DFT results

compound; symmetry; theory; remark; result
Pd₃Y₂Sr; P4/mmm, #123; r²SCAN; metallic, and in good metals electrons carry most of the heat; "ratio of bulk to shear moduli (K/G) 2.52; longitudinal speed of sound 3.87 km/s; shear wave velocity 1.97 km/s; average sound velocity 2.21 km/s; Debye temperature θD 232 K; κ_min 0.54 W/mK"
ZrTiPt2Sn2; Pm; r²SCAN; -; "hole mass 9° off the a-axis 0.99 m_e; mh* along b 1.1 m_e; valence-band hole effective mass at an angle of 9° to the reciprocal axis c* 1.1 m_e"
VInCl₄; C2/c, #15; r2SCAN+U+rVV10; -; saturation magnetisation μ_0M_s 0.15 T
InAu₅La; I4̄m2, #119; r²SCAN; -; "NN Au–In separation 2.74 Å; smallest gold–gold separation d_min 2.81 Å; NN La–Au separation 3.14 Å"
UPdRbS₃; Cmcm, #63; r2SCAN+rVV10 shifted to the HSE06 gap; -; "computed absorption onset energy minus bandgap 0.19 eV; direct absorption onset at α = 10 μm⁻¹ 1.37 eV; direct optical absorption coefficient α at λ = 589 nm 26 per μm; maximum theoretical PV efficiency for a 0.5-micrometer-thick absorber (direct absorption only) 26.5 %"
Pt₅HfMg₄; P4/mmm, #123; r²SCAN; -; DOS at the Fermi level 0.39 per eV per atom
Ti3TaC4; Pm-3m; r²SCAN; metallic, and in good metals electrons carry most of the heat; "electronic thermal conductivity κe at room temperature estimated using the Wiedemann-Franz law 52 W/mK; ratio of bulk to shear moduli (K/G) 1.31; longitudinal speed of sound 8.80 km/s; shear wave velocity 5.41 km/s; average sound velocity 5.97 km/s; Debye temperature θD 814 K; κ_min 2.3 W/mK"
CsCuMnBr6; P1; r2SCAN+U+rVV10; -; "magnitude of the Cu quadrupole coupling constant 60.3 MHz; highest zero-field quadrupole resonance frequency of the Cu nuclei 30.9 MHz; electric field gradient Vzz at Mn -0.47 ×10²¹ V/m²; EFG asymmetry parameter η at the Mn site 0.52; magnitude of the Mn quadrupole coupling constant 3.77 MHz; highest zero-field quadrupole resonance frequency of the Mn nuclei 1.08 MHz"